First-principles data

compound, symmetry, theory, result
La4Zn3Al, R-3m, r²SCAN, main component Vzz of the EFG tensor at Al -0.17 ×10²¹ V/m²; (Vxx − Vyy)/Vzz at the Al site 0.00; Al quadrupolar coupling magnitude 0.613 MHz; highest-frequency Al NQR line 0.184 MHz
RhSbSe, Pca21, r²SCAN, main component Vzz of the EFG tensor at Se 9.25 ×10²¹ V/m²; (Vxx − Vyy)/Vzz at the Se site 0.20
monoclinic Rb2CdU2Se6, C2/m, r2SCAN+rVV10, main component Vzz of the EFG tensor at Rb -4.91 ×10²¹ V/m²; (Vxx − Vyy)/Vzz at the Rb site 0.19; Rb quadrupolar coupling magnitude 15.9 MHz; highest-frequency Rb NQR line 7.98 MHz; main component Vzz of the EFG tensor at Cd -1.84 ×10²¹ V/m²; (Vxx − Vyy)/Vzz at the Cd site 0.78
tetragonal Rb2ScSi4O10F, I4/m, r²SCAN, main component Vzz of the EFG tensor at Rb 1.51 ×10²¹ V/m²; (Vxx − Vyy)/Vzz at the Rb site 0.88; Rb quadrupolar coupling magnitude 4.88 MHz; highest-frequency Rb NQR line 2.74 MHz; main component Vzz of the EFG tensor at Sc 3.70 ×10²¹ V/m²; (Vxx − Vyy)/Vzz at the Sc site 0.00
tetragonal SrAgZnGa2, I-4m2, r²SCAN, main component Vzz of the EFG tensor at Zn -0.32 ×10²¹ V/m²; (Vxx − Vyy)/Vzz at the Zn site 0.00; Zn quadrupolar coupling magnitude 0.952 MHz; highest-frequency Zn NQR line 0.286 MHz; main component Vzz of the EFG tensor at Ga 1.71 ×10²¹ V/m²; (Vxx − Vyy)/Vzz at the Ga site 0.68
LiSrMgSn2, I-4m2, r²SCAN, main component Vzz of the EFG tensor at Li -0.08 ×10²¹ V/m²; (Vxx − Vyy)/Vzz at the Li site 0.00; Li quadrupolar coupling magnitude 0.080 MHz; highest-frequency Li NQR line 0.040 MHz; main component Vzz of the EFG tensor at Sr 2.28 ×10²¹ V/m²; (Vxx − Vyy)/Vzz at the Sr site 0.00
tetragonal LaZr2Pd9, P4/mmm, r²SCAN, main component Vzz of the EFG tensor at La -1.11 ×10²¹ V/m²; (Vxx − Vyy)/Vzz at the La site 0.00; La quadrupolar coupling magnitude 5.50 MHz; highest-frequency La NQR line 1.18 MHz; main component Vzz of the EFG tensor at Zr -0.62 ×10²¹ V/m²; (Vxx − Vyy)/Vzz at the Zr site 0.00
Mg3Pd2Au2, C2/m, r²SCAN, main component Vzz of the EFG tensor at Pd -2.05 ×10²¹ V/m²; (Vxx − Vyy)/Vzz at the Pd site 0.84; Pd quadrupolar coupling magnitude 32.7 MHz; highest-frequency Pd NQR line 8.88 MHz